DFT results

VB2O5 in Amm2 / r2SCAN+U / magnetic moment: 0.00 μB/atom
Bi2In2Ga3SnO11 in P3m1 / DFT-r2SCAN / K_0: 159 GPa
TmBN2 in R-3m / DFT-HSE06 (remark: 4f levels left out) / calculated direct band gap: 4.64 eV / calculated band gap with SOC: 3.98 eV
MnNiAs in P-62m / DFT-r2SCAN / magnetic moment: 0.00 μB/atom
Cu2MnTe2 in R-3m / HSE06+D3 / calculated band gap: 1.29 eV
Sc2TaB6 in P6/mmm / DFT-r2SCAN / atomic volume: 9.6 Å³ per atom
LaPaO4 in I41/amd / DFT-HSE06 / magnetic moment: 0.00 μB/atom
half-Heusler MgPtSn / DFT-PBEsol / modulus of rigidity: 34 GPa / elastic modulus (E): 92 GPa
RbB2PO6 in I41/acd / DFT-HSE06 / calculated band gap: 7.57 eV
Ba3Lu2YInO9 in R3 / DFT-r2SCAN / atomic volume: 16.1 Å³ per atom
NaSnP in P63mc / DFT-HSE06 / calculated direct band gap: 1.80 eV
Mo8BS16Br3 in P-3 / r2SCAN+rVV10 / magnetic moment: 0.00 μB/atom